rock salt MgO, Cd substitutional on Mg (CdMg), charge +1, spin 1/2, about D2h symmetry, nucleus: Mg with 6 O at 2.05 to 2.12 Å, 2.12 Å from the atom with the most spin, mean of 2 alike by r²SCAN on HSE06 geometries (remark: the isotropic part lacks core polarization) => ²⁵Mg isotropic hyperfine coupling constant 0.51 MHz, anisotropic ²⁵Mg hyperfine coupling constant b (A∥ = a + 2b) -0.36 MHz
wurtzite AlN (P63mc), Mg on Al's site next to Mg on Al's site, charge -1, spin 1/2, about Cs symmetry, nucleus: Mg with 4 N at 2.00 to 2.07 Å, part of the defect, 2.07 Å from the atom with the most spin by r²SCAN on HSE06 geometries (remark: the isotropic part lacks core polarization) => ²⁵Mg isotropic hyperfine coupling constant 4.45 MHz, anisotropic ²⁵Mg hyperfine coupling constant b (A∥ = a + 2b) -1.08 MHz
orthorhombic HfO2 (Pca21, No. 29), Mg substitutional on Hf (MgHf), charge -1, spin 1/2, about C1 symmetry, nucleus: Mg with 6 O at 2.10 to 2.22 Å, part of the defect, 2.11 Å from the atom with the most spin by r²SCAN on HSE06 geometries (remark: this charge is never the stable one; the electron may be partly the host's own; the isotropic part lacks core polarization) => ²⁵Mg isotropic hyperfine coupling constant 2.58 MHz, anisotropic ²⁵Mg hyperfine coupling constant b (A∥ = a + 2b) -0.19 MHz